Calculated properties

monoclinic HfO2 (P21/c), interstitial C, net spin 1 μB at charge -3 and 0 μB at charge -4, in a metastable form at charge -4 by DD-r²SCAN (remark: one charge is never the lowest (negative U); the same atoms are lower as another defect; the host also self-traps holes; such values missed their lab check) → vertical emission energy if radiative (hole capture at charge -4) 3.40 eV, vertical photoionization energy (hole release from charge -3) 6.35 eV
amorphous In-Zn oxide (In:Zn = 1:3), Zn atom (bonded to 4 O; 2.49 Å from the defect) at an O vacancy holding one H (charge +1; as H on metal; the missing O was bonded to 1 In and 3 Zn; nearest metals Zn at 1.7 Å, In at 2.1 Å, Zn at 2.2 Å, Zn at 2.5 Å and Zn at 3.1 Å) by HSE06 on r²SCAN geometries (remark: such values missed their lab check; a learned potential made the glass; the sign means little, as η is near 1) → quadrupole coupling C_Q of ⁶⁷Zn 18.9 MHz
Si0.5Ge0.5(100)-(2×1), with one H on each dimer atom, etch step (*Si)2(*SiH)GeH + H(g) → (*Si)2GeH2 + *SiH• (H• breaking the Ge-Si dimer bond, from the Ge side), at a site where one Ge atom starts bonded to H at 1.54, Si at 2.40, Si at 2.41, Si at 2.44 Å, 1.22 nm² cell by HSE06-D3(BJ)//r²SCAN+rVV10 (remark: not checked against measurements; one random arrangement of the alloy) → reaction energy (from the separated reactants to the product) -1.09 eV
the aqueous cleavage of the B-N bond of B(NH2)(OH)-NHB(NH2)2 (a cluster model of boron nitride) by F⁻, 3 further explicit waters, etchant at 1 mol/L, associative path by LC-ωPBE-D3(BJ)/SMD//B3LYP-D4 (remark: this method missed its lab check; the change with temperature is unreliable) → log10 of the Eyring rate per bond in s⁻¹ (80 °C, 1 mol/L of etchant) -4.0
freestanding (111)-oriented monoclinic Hf₀.₅Zr₀.₅O₂ (P21/c) thin film with a thickness of 8 cation layers, alternating Hf/Zr layers, coverage of 4 H₂O per 49 Å² surface cell on each side by r²SCAN+rVV10 (remark: not checked against measurements; sensitive to the arrangement of H) → mean cation Bader charge in cation layer 7 (counted from the face with the higher vacuum level) 2.66 e, mean cation Bader charge in cation layer 8 (counted from the face with the higher vacuum level) 2.67 e
TaAl₃ (I4/mmm), disorder due to antisite defects, D0_22 phase, LRO parameter η = 0.00, 1 = fully ordered, 0 = fully disordered by r²SCAN on PBEsol geometries (remark: a cell changed shape, which a film might not allow) → density of states at the Fermi level 0.44 states/(eV atom), energy above the perfect crystal 0.241 eV/atom
otherwise hydrogen-covered (0001) face of GaN subjected to +1.5% strain parallel to the surface, reaction NH2* + H* → NH3(g) (recombinative desorption) at two neighbouring top atoms (Ga-NH2 and Ga-H), θ_H = 0.75 ML, cell area 1.08 nm² by transition-state theory on HSE06-D3(BJ)//r²SCAN+rVV10 (remark: r2SCAN+rVV10 missed its lab check on barriers; the products lie above the transition state) → log10 of the rate constant of crossing the barrier in s⁻¹ (700 °C) 5.7, log10 of the rate constant of crossing the barrier in s⁻¹ (900 °C) 6.9, log10 of the rate constant of crossing the barrier in s⁻¹ (1100 °C) 7.7
amorphous Si₂N₂O functionalized with NH₂ at 1.7/nm², OH at 3.4/nm² and NH at 3.4/nm², SiHCl3 adsorbed, surface cell area 1.18 nm² by r²SCAN+rVV10 (remark: includes a surface proton's move; one patch of a glass that a learned potential made; the slab has a lower form) → shortest distance from the molecule's Si to the surface's O 1.70 Å, shortest distance from the molecule's Cl to the surface's H 2.01 Å, elongation of the molecule's most stretched Si-Cl bond on adsorption 18 %, net Bader charge of the adsorbed molecule 0.02 e
gas-phase dissociative electron attachment e⁻ + SiH3(OMe) → SiH3 + OCH3⁻ by r²SCAN-D4//ωB97X-D3(BJ) (remark: not checked against measurements) → thermochemical threshold energy at 0 K 2.95 eV
doubly H-occupied O vacancy in amorphous gallium zinc oxide (Ga/Zn = 1/1), site-averaged by HSE06 + transition-state theory with r²SCAN prefactors (remark: a learned potential made the glass; not checked against measurements) → log10 of the lowest-barrier hop's rate per second (charge 0, from two H on metals to H2, at 100 °C) -5.0, log10 of the lowest-barrier hop's rate per second (charge 0, from two H on metals to H2, at 250 °C) 0.3, log10 of the lowest-barrier hop's rate per second (charge 0, from two H on metals to H2, at 400 °C) 3.3
gaseous Mo(O)HCl, name: chlorohydridooxomolybdenum by binary-encounter-Bethe (BEB) theory on Hartree-Fock orbitals with an ωB97M-V threshold (remark: not checked against measurements; Hartree-Fock's electronic state may differ from DFT's) → total electron-impact ionization cross section at 10 eV 0.0187 Å², total electron-impact ionization cross section at 12 eV 0.163 Å², total electron-impact ionization cross section at 15 eV 0.966 Å², total electron-impact ionization cross section at 20 eV 3.04 Å², total electron-impact ionization cross section at 30 eV 5.86 Å², total electron-impact ionization cross section at 50 eV 8.15 Å²
CO₂ adsorbed on TiN(100) exposing both N and Ti atoms by optB88-vdW//rev-vdW-DF2 (remark: the same calculation in rev-vdW-DF2 missed its lab check on binding energies) → harmonic free energy of adsorption at 10 Pa (200 °C) 0.33 eV, harmonic free energy of adsorption at 10 Pa (300 °C) 0.58 eV, harmonic free energy of adsorption at 10 Pa (400 °C) 0.83 eV
amorphous indium gallium zinc oxide with an atomic ratio of In:Ga:Zn = 1:3:2, O atom (neighbours Ga at 1.88 Å (which has 3 O), Ga at 1.88 Å (4 O), Zn at 1.96 Å (4 O); 2.75 Å from the defect) at an O vacancy (charge +1; the missing O was bonded to 3 In and 1 Ga; nearest metals Ga at 1.8 Å, In at 2.4 Å, In at 2.5 Å, In at 2.6 Å and Zn at 3.0 Å) by HSE06 on r²SCAN geometries (remark: not checked against measurements; a learned potential made the glass; this form is never the stable one in HSE06) → isotropic ¹⁷O hyperfine coupling -72.6 MHz, principal ¹⁷O hyperfine value (smallest in size) -63.1 MHz, principal ¹⁷O hyperfine value (middle in size) -63.7 MHz, principal ¹⁷O hyperfine value (largest in size) -90.9 MHz
(Mg, Si)-codoped w-GaN with Mg on 8.33% and Si on 8.33% of cation sites, fully relaxed, single Ga₄₀Mg₄Si₄N₄₈ SQS, single domain by DFT (LDA) (remark: not checked against measurements) → piezoelectric constant e33 0.85 C/m², piezoelectric constant e31 -0.48 C/m², piezoelectric constant e15 -0.33 C/m², piezoelectric constant e31,f of a clamped film -0.70 C/m²
CN-precovered Ru(0001) (2.0 CN per nm²) with adsorbed CH₃C(C)CHC(C)CH₃, supercell area of 1.02 nm² by r²SCAN+rVV10//rev-vdW-DF2 (remark: the same calculation in rev-vdW-DF2 missed its lab check on clean surfaces) → formation energy (against CH4(g) and H2(g)) 5.28 eV, change in adsorption energy from the clean surface (positive if weaker) 0.05 eV
wurtzite BeO (P63mc), Sb on Be's site by DFT-HSE06 (remark: a charge may not be stable; the host's gap may be too narrow) → transition level above valence band (+3/+2) 2.84 eV, transition level below conduction band (+3/+2) 6.73 eV, transition level above valence band (+2/+1) 3.05 eV, transition level below conduction band (+2/+1) 6.52 eV, transition level above valence band (-1/-2) 7.47 eV, transition level below conduction band (-1/-2) 2.09 eV
MnP-type PtSi by TASK (remark: not checked against measurements; the lattice has imaginary phonons at 295 K in one or more functionals) → ballistic conductance per area (across the (001) plane) 0.400 ×10¹⁵ S/m², ballistic conductance per area (across the (100) plane) 0.492 ×10¹⁵ S/m², ballistic conductance per area (across the (010) plane) 0.431 ×10¹⁵ S/m², ballistic conductance per area (across the (110) plane) 0.447 ×10¹⁵ S/m², ballistic conductance per area (across the (101) plane) 0.477 ×10¹⁵ S/m², ballistic conductance per area (across the (011) plane) 0.442 ×10¹⁵ S/m²
amorphous indium gallium zinc oxide with an atomic ratio of In:Ga:Zn = 1:1:4, O atom (bonded to 1 In, 1 Ga and 1 Zn at 1.87 to 2.15 Å), defect-free, melt-quenched sample 1 by HSE06 on r²SCAN geometries (remark: such values missed their lab check; a learned potential made the glass) → quadrupole coupling C_Q of ¹⁷O 5.45 MHz
Cu2/Ir(111), most favorable adsorption geometry found, cluster unreacted with the surface by r²SCAN+rVV10 (remark: this method missed its lab check) → binding energy per atom against isolated adatoms (positive if bound) 0.08 eV, energy to detach one atom as an isolated adatom 0.16 eV, energy per atom relative to the bulk metal 0.40 eV, binding energy per atom against free atoms (positive if bound) 3.74 eV
HCl-mediated V–O bond scission in the V₂O₅ model cluster VO(OH)₂-OVO(OH)₂ in water, extra explicit H2O: 3, etchant: 1 mol/L, preassociated, pathway: metal binds incoming ligand first by PBE0-D3(BJ)/SMD//B3LYP-D4 (remark: this method missed its lab check; includes the metal's uptake of water; the metal may hold too few waters; forms with a further bridge, which can be much lower, were left out) → Gibbs energy of the reactant complex relative to the separated reactants (25 °C) 8.0 kJ/mol, Gibbs energy of the first transition state relative to the separated reactants (V-Cl forms and H transfer, 25 °C) 54.7 kJ/mol, Gibbs energy of the intermediate relative to the separated reactants (with the bond whole and a new group other than water on the metal, 25 °C) 26.1 kJ/mol, Gibbs energy of the second transition state relative to the separated reactants (V-O breaks, 25 °C) 49.1 kJ/mol, Gibbs energy of the product complex relative to the separated reactants (25 °C) 17.1 kJ/mol
the Σ75 (7-51)[11-2] symmetric tilt grain boundary in fcc Cu by DFT-r2SCAN → radius of the largest interstitial hole, to the nearest nucleus 1.78 Å
HCl adsorbed on α-cristobalite SiO₂(101) with 4.9 Si-H per nm², molecular adsorption, coverage 0.61 nm⁻² by CCSD(T)-corrected RPA+rSE//r²SCAN+rVV10 (remark: not checked against measurements) → adsorption energy (negative if bound) -0.22 eV
V_O+2H complex in a-InGaZnO (In:Ga:Zn = 1:2:1), EF = EC, 8 sampled sites capable of trapping electrons by HISS (remark: a learned potential made the glass; not checked against measurements) → share of sites whose stable charge is +2 62 %, share of sites whose stable charge is 0 38 %
wurtzite AlN:Mg (18.8% of cation sites) with compensating N vacancies (6.25% of N sites), σ = 0, single SQS configuration, Al₃₉Mg₉N₄₅ by r²SCAN+rVV10 (remark: this method missed its lab check) → electromechanical coupling kt² 14.7 %